Simulation summary

| crystal | system | functional | remark | initial-state ΔBE(O 1s) vs. the O mean in the defect-free film [eV] | initial-state O 1s core-level shift (CLS) from the same atom's binding energy in the pristine structure [eV] |
|---|---|---|---|---|---|
| amorphous form of InGaZnO4 | O atom (bonded to 2 In and 1 Ga; 2.89 Å from the defect) at interstitial H (charge -1; as a hydroxyl; nearest metals Ga at 2.3 Å, Ga at 2.5 Å, Zn at 2.8 Å, In at 2.9 Å and In at 3.0 Å) | r2SCAN | not checked against measurements; a learned potential made the glass; it may ionize in a larger cell; metals trap two of the electrons, and in HSE06 such forms are almost never as stable as charge +1; includes a lasting rearrangement of the glass; without the cell's charged background, about 0.2 eV higher per unit of positive charge; with the core hole its sign may differ | -0.57 | -0.04 |
| amorphous In-Ga-Zn oxide (In:Ga:Zn = 1:1:2) | O atom (bonded to 2 In and 2 Zn; 3.24 Å from the defect) at an O vacancy (charge +2; the missing O was bonded to 2 In and 2 Zn; nearest metals In at 2.0 Å, Zn at 2.4 Å, In at 2.5 Å, Zn at 3.2 Å and Zn at 3.3 Å) | r2SCAN | not checked against measurements; a learned potential made the glass; includes a lasting rearrangement of the glass; without the cell's charged background, about 0.2 eV higher per unit of positive charge; with the core hole its sign may differ | 0.13 | 0.23 |
| amorphous In-Ga-Zn-O (In:Ga:Zn = 4:2:3) | O atom (bonded to 2 In and 2 Ga; 2.85 Å from the defect) at an O vacancy holding one H (charge -1; as H on metal; the missing O was bonded to 3 In and 1 Zn; nearest metals In at 2.2 Å, In at 2.2 Å, Zn at 2.3 Å, In at 2.3 Å and Ga at 3.2 Å) | r2SCAN | not checked against measurements; a learned potential made the glass; it may ionize in a larger cell; metals trap two of the electrons, and in HSE06 such forms are almost never as stable as charge +1; without the cell's charged background, about 0.2 eV higher per unit of positive charge; with the core hole its sign may differ | -0.20 | -0.04 |